First-principles data

[DFT-r2SCAN] Ca2La4Co3Ni (Cm, no. 8): average distance d_avg from Ni to the 9 nearest atoms = 2.920 Å, average distance d_avg from Co to the 9 nearest atoms = 2.899 Å